| crystal | space group | method | remark | ω_max(Γ) [cm⁻¹] |
|---|---|---|---|---|
| Y2HfP3 | I4/mmm | PBEsol | without LO-TO splitting | 342 |